Computed values

We ran transition-state theory on rev-vdW-DF2//r2SCAN+rVV10 on the reaction Ru(tmm)(CO)3 → Ru(tmm)(CO)2* + CO (Ru(tmm)(CO)3 = tricarbonyl(trimethylenemethane)ruthenium) at a full inhibitor layer of acetic acid (bound by AcOH + OH* → C2H3O2* + H2O; 3.4 per nm²), less one molecule per cell, on amorphous WO3 with 4.1 OH per nm² (a model of tungsten's native oxide) (1.46 nm² cell, gas at 10 Pa) (remark: not checked against measurements; from a constrained structure, not a true saddle; one patch of a glass that a learned potential made; with estimated vibrations) and found that its log10 of the rate constant of the reaction from the adsorbed state in s⁻¹ (250 °C) is -4.0.
We ran RPBE//r2SCAN+rVV10 on tricarbonyl(2,3-dimethylbutadiene)ruthenium adsorbed on bare W(110) (1.13 nm² cell) (remark: not checked against measurements) and found that its molecular adsorption energy (negative if bound) is -2.42 eV.
We ran r2SCAN on fcc Cu symmetric tilt Σ5 (310)/[001] GB with Se solute (substitutional at a Cu site 1.6 Å from the GB plane, one solute per 0.81 nm²) (remark: this method missed its lab check) and found that its segregation energy from a substitutional site in bulk Cu (negative if bound) is -0.44 eV.
We ran ωB97X-D3(BJ) on the transition state of the gas-phase reaction Hf(CH3)2Cp2 + cyclo[OSiH2OSiH2OSiH2] → Hf(OSiH2OSiH2OSiH2(cyclo[CHCHCHCHCH]))(CH3)2Cp (singlet path; second reactant: a molecular model of a siloxane ring of three Si; surface modeled: silica) (remark: another of the model's groups binds in the highest saddle, which may lie too low) and found that its Hf-C distance (breaking bond) is 2.57 Å, its Hf-C Mayer bond order (breaking bond) is 0.70, its Si-O distance (breaking bond) is 1.73 Å, its Si-O Mayer bond order (breaking bond) is 0.82, its Hf-O distance (forming bond) is 2.26 Å and its Hf-O Mayer bond order (forming bond) is 0.28.
We ran optB88-vdW//rev-vdW-DF2 on CHCC(ads) → CCC(ads) + H(ads) on the Ru(10$\bar{1}$5) surface (remark: not checked against measurements) and found that its reaction energy (each species adsorbed separately) is 0.36 eV.
When a surface O atom (bonded to Si, and to Ta of the adsorbate; 0.3 Å below the adsorbate-free surface's top heavy atom) beside the adsorbed product of the step Ta-O-H* + Hf(NMe2)4 → Ta-O-Hf(NMe2)3* + HNMe2 (earlier: TaCl5 binds at O-H and loses Cl as HCl, then H2O replaces the grafted group's Cl with OH, releasing HCl (four times)) on (101) surface of α-cristobalite SiO$_{2}$ with a single-silanol density of 4.9 nm⁻² (adsorbate coverage of 0.61 per nm²) is calculated with r2SCAN ΔSCF on r2SCAN+rVV10 geometries (remark: its lab check passed, but had no case like this; the product may have lower forms), the core-level O 1s binding energy (from the vacuum level of the adsorbate-free surface, calibrated to one measured line) is 536.68 eV, the core-level O 1s binding-energy shift (relative to the substrate's own line) is -1.29 eV, the initial-state part of the O 1s shift (relative to the substrate's own line) is -0.58 eV and the final-state (screening) part of the O 1s shift (relative to the substrate's own line) is -0.71 eV.
When the vapor-phase oxidative addition (OA) step Rh(CH$_{2}$CHCH$_{2}$)(CO) + H$_{2}$O → RhH(CH$_{2}$CHCH$_{2}$)(OH)(CO) is calculated with ωB97M-V//ωB97X-D3(BJ), the Eckart tunneling factor at the highest transition state (100 °C) is 1.9, the Eckart tunneling factor at the highest transition state (200 °C) is 1.5, the Eckart tunneling factor at the highest transition state (300 °C) is 1.3 and the Eckart tunneling factor at the highest transition state (400 °C) is 1.2.
When the midpoint configuration between AbC AcB and AbC BaC in antiparallel-stacked bilayer PtSe$_{2}$ (+4% equibiaxial strain, bottom-up stacking notation, uppercase anions) is calculated with LDA (remark: not checked against measurements), the energy relative to AbC AcB stacking is 39.59 meV per unit cell and the interlayer spacing between the facing atomic planes is 2.670 Å.